First-principles data

* baddeleyite-type hafnium oxide, Pd_{Hf} center, charge +2, spin 1, about C1 symmetry, nucleus: Hf with 7 O at 2.02 to 2.29 Å, 2.29 Å from the atom with the most spin: r2SCAN on HSE06 geometries (remark: hardly checked against measurements for such a metal; the isotropic part lacks core polarization) isotropic hyperfine coupling constant of ¹⁷⁷Hf -13.8 MHz, axial part (A∥ − A_iso)/2 of the ¹⁷⁷Hf hyperfine tensor -0.43 MHz